Calculated properties

r²SCAN predicts that MnFe2 (space group Cmcm) has a nearest-neighbour Fe–Fe distance of 2.52 angstrom and a nearest-neighbour Mn–Mn distance of 2.52 angstrom.

r²SCAN predicts that Y3P2Se (space group I4/mmm) has a distance between the nearest yttrium and phosphorus atoms of 2.80 angstrom and a distance between the nearest yttrium and selenium atoms of 2.85 angstrom.

r²SCAN gives GdAg6O8Cl (space group Fm-3m) a distance between the nearest silver and oxygen atoms of 2.08 angstrom, a distance between the nearest gadolinium and oxygen atoms of 2.41 angstrom and a distance between the nearest silver and chlorine atoms of 3.51 angstrom.

r²SCAN predicts that Fe5RuAl6 (space group P2/m) has a nearest-neighbour Fe–Fe distance of 2.44 angstrom, a distance between the nearest iron and aluminum atoms of 2.45 angstrom and a distance between the nearest ruthenium and aluminum atoms of 2.49 angstrom.

r2SCAN+U predicts that KVO(PO4) (space group Pna21) has a distance between the nearest phosphorus and oxygen atoms of 1.53 angstrom, a distance between the nearest vanadium and oxygen atoms of 1.67 angstrom and a distance between the nearest potassium and oxygen atoms of 2.69 angstrom.

r²SCAN predicts that Mg2HfSn (space group P4/mmm) has a distance between the nearest hafnium and tin atoms of 3.05 angstrom and a nearest-neighbour Mg–Mg distance of 3.05 angstrom.

r2SCAN+U predicts that CaU(PO4)2 (space group Pnma) has a distance between the nearest phosphorus and oxygen atoms of 1.54 angstrom, a distance between the nearest uranium and oxygen atoms of 2.31 angstrom and a distance between the nearest calcium and oxygen atoms of 2.34 angstrom.

r²SCAN gives CoPt3 (space group P63/mmc) a nearest-neighbour Pt–Pt distance of 2.71 angstrom and a distance between the nearest cobalt and platinum atoms of 2.73 angstrom.

r2SCAN+rVV10 gives Na3GdI6 (space group C2) a distance between the nearest gadolinium and iodine atoms of 3.06 angstrom and a distance between the nearest sodium and iodine atoms of 3.15 angstrom.

r2SCAN+rVV10 gives CsKSrI4 (space group I4mm) a distance between the nearest strontium and iodine atoms of 3.15 angstrom, a distance between the nearest potassium and iodine atoms of 3.47 angstrom and a distance between the nearest cesium and iodine atoms of 3.63 angstrom.

r²SCAN predicts that Pt3AuSi6 (space group R-3m) has a distance between the nearest platinum and silicon atoms of 2.41 angstrom and a distance between the nearest platinum and gold atoms of 2.69 angstrom.

r²SCAN gives La2NiGa12 (space group P4/nbm) a nearest-neighbour Ga–Ga distance of 2.47 angstrom, a distance between the nearest nickel and gallium atoms of 2.49 angstrom and a distance between the nearest lanthanum and gallium atoms of 3.19 angstrom.

r2SCAN+rVV10 gives SrCaMgSbP (space group Cmc21) a distance between the nearest magnesium and phosphorus atoms of 2.58 angstrom, a distance between the nearest calcium and phosphorus atoms of 2.85 angstrom, a distance between the nearest magnesium and antimony atoms of 2.91 angstrom and a distance between the nearest strontium and phosphorus atoms of 3.06 angstrom.

r²SCAN gives Y3Mg3PdPt2 (space group P-62m) a distance between the nearest magnesium and palladium atoms of 2.71 angstrom, a distance between the nearest magnesium and platinum atoms of 2.86 angstrom and a distance between the nearest yttrium and platinum atoms of 3.00 angstrom.

r²SCAN gives LaPtCuSn2 (space group P4/nmm) a distance between the nearest copper and tin atoms of 2.63 angstrom, a distance between the nearest platinum and tin atoms of 2.64 angstrom and a distance between the nearest lanthanum and tin atoms of 3.44 angstrom.

r²SCAN gives Nd3Si2O8Cl (space group Pnma) a distance between the nearest silicon and oxygen atoms of 1.61 angstrom, a distance between the nearest neodymium and oxygen atoms of 2.33 angstrom and a distance between the nearest neodymium and chlorine atoms of 2.89 angstrom.